We ran DD-RSH-CAM on arsenic-site molybdenum (Mo<sub>As</sub>) in monoclinic As<sub>2</sub>Se<sub>3</sub> (Wyckoff position 4e, coordinated by 3 Se at 2.43 Å on average) and found that its distance from the Mo atom to its nearest neighbour, Se (charge -1) is 2.48 Å and its displacement of the Mo atom from the lattice site (charge -1) is 0.73 Å.